a-InGaZnO4 (cooling rate 3 K/ps), O atom (neighbours Ga at 1.87 Å (which has 4 O), Zn at 2.09 Å (4 O), In at 2.15 Å (5 O), In at 2.27 Å (6 O); 2.25 Å from the defect) at an O vacancy (charge +2; the missing O was bonded to 2 In, 1 Ga and 1 Zn; nearest metals In at 2.0 Å, Zn at 2.1 Å, Ga at 2.3 Å, In at 2.8 Å and In at 2.8 Å) | LAK ΔSCF on r²SCAN geometries (remark: not checked against measurements; a learned potential made the glass; includes a lasting rearrangement of the glass; without the cell's charged background, about 0.2 eV higher per unit of positive charge) | core-electron binding energy shift ΔCEBE of O 1s from the O mean in the defect-free film: 0.05 eV